{"compound": "Mg4RhAg", "space_group": "P4/mmm", "system": "under 1.5 GPa", "method": "r2SCAN", "DOS within ~0.2 eV of EF [states/eV per atom]": 0.264}
{"compound": "BaInO6I", "space_group": "P312", "method": "r2SCAN+D3(BJ)-ATM", "electron effective mass [m_e]": 0.52}
{"compound": "ScTiSi", "space_group": "P4/nmm", "method": "WC", "V/N [A^3/atom]": 17.7}
{"compound": "LiAgAl2S4", "space_group": "I-42m", "method": "vdW-DF2", "V/N [A^3/atom]": 21.7}
{"compound": "Ca2Sb2O7", "space_group": "C2/m", "method": "GW (G0W0@HSE06)", "calculated smallest valence-to-conduction band gap at the same k-point [eV]": 5.818}
{"compound": "CuScCl4", "space_group": "I-4", "system": "lattice fixed to that of CuInCl4", "method": "PBEsol", "remark": "without LO-TO splitting", "top zone-centre optical mode [cm⁻¹]": 365}
{"compound": "Ti2GaN", "space_group": "R-3m", "system": "[1-100]–[0001] shear strain: +1.5%", "method": "r2SCAN", "DOS within ~0.2 eV of EF [states/eV per atom]": 0.406, "mean carrier speed at the Fermi energy [10⁵ m/s]": 3.551, "E(ε) − E(0) [meV atom⁻¹]": 0.930, "tangential stress [GPa]": 1.552}
{"compound": "MgBiSbF12", "space_group": "P1", "system": "+1.5% biaxial strain in the (001) plane", "method": "PET-OMat-S+D3(BJ) (machine-learned potential)", "E(ε) − E(0) [meV atom⁻¹]": 0.980, "mean in-plane normal stress in the tension-positive convention [GPa]": 0.729}
{"compound": "ScZnAlO4", "space_group": "Imma", "method": "PET-OMat-S (machine-learned potential)", "softest optical mode frequency at q = 0 (negative if unstable) [cm⁻¹]": 125.3, "average lattice thermal conductivity at 300 K [W m⁻¹ K⁻¹]": 11.18, "orientation-averaged phonon thermal conductivity at 300 K for isotopically pure material [W m⁻¹ K⁻¹]": 11.33}
{"compound": "Cu2In2STe3", "space_group": "C2", "method": "PET-MAD-S 1.6 (machine-learned potential)", "V/N [A^3/atom]": 27.7}
{"compound": "LaMo2Si2C", "space_group": "P4/mmm", "system": "uniaxially strained by +0.8% along [110]", "method": "r2SCAN", "DOS within ~0.2 eV of EF [states/eV per atom]": 0.441, "E(ε) − E(0) [meV atom⁻¹]": 0.827, "σ_uniaxial (tensile > 0) [GPa]": 2.039}
{"compound": "VCr7", "space_group": "I4/mmm", "method": "HSE06", "softest optical mode frequency at q = 0 (negative if unstable) [cm⁻¹]": 200.2}